With HSE06, we obtain for Ta on Hf's site next to a vacancy of O in HfZrO4 in Pc (an ordered alloy, in its lowest form at each charge) (remark: not checked against measurements) an ε(+1/0) − Ev of 4.54 eV, a dε(+1/0)/dP, referenced to the VBM of 9 meV/GPa and a pressure dependence of the (+1/0) level depth below EC, d(EC − ET)/dP of 2 meV/GPa. With DD-r2SCAN, we obtain for the Al-vacancy pair (Al_Ga–Va_Ga) in α-gallium(III) nitride (net magnetization 1 μB (q = -2), 0 μB (q = -3)) an ε(-2/-3) − Ev of 2.50 eV and an Ec − ε(-2/-3) of 1.19 eV. Calculations on interstitial Ni in rhombohedral YOF in R-3m with G₀W₀@r2SCAN + r2SCAN relaxation energies (remark: a lower state may be missing; less sure for a partly filled d or f shell; the host's gap may be too narrow; not converged with the cell's size; not checked against measurements) yield an ε(+1/0) − Ev of 5.19 eV. Calculations on substitutional Br on the Te site in cubic zinc telluride in #216 with DD-RSH-CAM (remark: spin-orbit coupling matters here, and is left out; this method missed its lab check) yield an ε(+1/-1) − Ev of 2.19 eV and an Ec − ε(+1/-1) of 0.61 eV.